DFT results

* AcPdP (P63/mmc): r2SCAN net magnetic moment μ 0.00 μB/atom
* La3InB (Pm-3m, #221): PBE net magnetic moment μ 0.00 μB/atom
* ZrPd (Cmcm): r2SCAN net magnetic moment μ 0.00 μB/atom
* LiTiO(PO4) (lithium titanyl phosphate) (P21/c, #14): r2SCAN net magnetic moment μ 0.00 μB/atom
* SrCa7O8 (Fm-3m): r2SCAN+rVV10 net magnetic moment μ 0.00 μB/atom
* CaZnSe2 (P-4m2): r2SCAN+rVV10 net magnetic moment μ 0.00 μB/atom
* KSrYF6 (P-6, #174): r2SCAN net magnetic moment μ 0.00 μB/atom
* KScTe2 (R-3m, #166): r2SCAN+rVV10 net magnetic moment μ 0.00 μB/atom
* Mo2N3 (P-3m1, #164): r2SCAN+rVV10 net magnetic moment μ 0.00 μB/atom
* Li3InO3 (R-3, #148): r2SCAN net magnetic moment μ 0.00 μB/atom
* Co3Ni2RuP3 (Amm2, #38): LDA net magnetic moment μ 0.00 μB/atom
* Ag3Al3(PO4)4 (P-1, #2): r2SCAN net magnetic moment μ 0.00 μB/atom